Computed values

Mg on Hf's site next to Ti on Hf's site in HfZrO4 (Pc) (polar orthorhombic phase, Hf and Zr in alternate (001) planes, charge -1, spin 1/2, about C1 symmetry, nucleus: Zr with 7 O at 2.03 to 2.29 Å, 2.29 Å from the atom with the most spin) was studied in r2SCAN on HSE06 geometries (remark: this charge is never the stable one; the isotropic part is numerically unsure by about 3 MHz; the isotropic part lacks core polarization; in a test radical the isotropic part was over 25% off the all-electron value), where its ⁹¹Zr Fermi contact term A$_{iso}$ equals 8.92 MHz.

Within r2SCAN on HSE06 geometries, a nearest-neighbor Cl$_{\mathrm{O}}$–Mg$_{\mathrm{Zr}}$ pair in monoclinic zirconium(IV) oxide (P2$_{1}$/c, no. 14) (charge -2, spin 1/2, on the O site with 3 Zr at a mean 2.09 Å, about C1 symmetry, nucleus: Zr with 6 O at 2.12 to 2.29 Å and 1 Cl at 2.48 Å, with the most spin) (remark: hardly checked against measurements for such a metal; much of the isotropic part may be the PAW potential's error; the isotropic part is numerically unsure by about 3 MHz; the orbital term is left out, and may be large; the isotropic part lacks core polarization; in a test radical the isotropic part was over 25% off the all-electron value) is found to have a ⁹¹Zr Fermi contact term A$_{iso}$ of 45.6 MHz.